The (010) face of orthorhombic Ba$_{2}$Al$_{6}$O$_{11}$ (#58) (2 Al termination above O, from the bulk band edges) was studied in HSE, where its EA equals 1.52 eV.
Within HSE, N on O's site in cubic Y2O3 (Ia-3) is found to have an emission FWHM at 300 K for electron capture in charge state 0 of 0.64 eV.
Within r²SCAN+rVV10 with HSE06 band edges, Sn incorporated on the As sublattice (Sn$_{\mathrm{As}}$) in triclinic arsenic triselenide (#2) (site 2i at 0.06 0.13 0.16) is found to have a zero-phonon line energy E$_{ZPL}$ for capture of an electron by the defect with charge 0 of 1.36 eV, a reorganisation energy λ for electron capture by a centre of charge 0 of 0.16 eV, an average phonon energy for electron capture in charge state 0 of 18 meV, a lower bound on the electron–phonon coupling strength (Huang–Rhys S) for electron capture at defect charge 0 of 8.9, a classical NMP barrier (e⁻ capture, initial charge state 0) of 2.28 eV and a photoluminescence peak energy for radiative recombination of a conduction-band electron with the defect in charge state 0 of 1.20 eV.
A pair made of a monovacancy and the H interstitial (V$_{\mathrm{C}}$–H$_{\mathrm{i}}$) in cubic carbon (#227) was studied in HSE (remark: v_C–H_i(-3) may not be converged), where its net spin moment at charge -3 equals 0 Bohr magnetons.
The (0001) face of hexagonal Zr$_{2}$NiAs$_{2}$ (#194) (a half-occupied layer of As termination above Zr) was studied in r²SCAN, where its outward shift δz of outer As atoms with respect to mid-slab equals -0.01 Å.
The (10$\bar{1}$0) face of trigonal cesium bismuth bromide (a half-occupied layer of CsBr termination above 2 Br, from the bulk band edges) was studied in HSE, where its valence band maximum below the vacuum level equals 6.37 eV.
Within r²SCAN+U, a neutral Fe vacancy (V$_{\mathrm{Fe}}$) in spinel zinc ferrite (#227) (Fe-rich) is found to have a formation energy E$_{f}$ of 6.71 eV.
Within r²SCAN, a self-localized electron in monoclinic BaSn$_{2}$O$_{3}$ (#15) (remark: no self-trapped carrier was found) is found to have an E$_{ST}$ of 0.00 eV.
Within r²SCAN with HSE06 band edges, P incorporated on the Si sublattice (P$_{\mathrm{Si}}$) in monoclinic Al$_{4}$SiO$_{8}$ (#12) is found to have a number of singly occupied orbitals in the +1 charge state of 0.00, a number of singly occupied orbitals in the 0 charge state of 1 and a number of singly occupied orbitals in the -1 charge state of 0.00.
Within HSE, a pair made of an O vacancy and the H interstitial (V$_{\mathrm{O}}$–H$_{\mathrm{i}}$) in bixbyite indium oxide (remark: the atom fills the vacancy) is found to have a pairing energy (Fermi energy at the conduction band edge, isolated defects minus complex) of 0.54 eV and a pairing energy (neutral pair from neutral constituents, isolated defects minus complex) of 0.54 eV.
Within HSE, a randomly mixed alloy of MgTeSe (Se fraction 0.625) (#186) is found to have a theoretical E$_{gap}$ with SO coupling of 2.95 eV.
A neutral Ca vacancy (V$_{\mathrm{Ca}}$) in orthorhombic Ca$_{2}$ZrO$_{4}$ (#55) (Ca-rich) was studied in r²SCAN, where its formation energy E$_{f}$ equals 9.53 eV.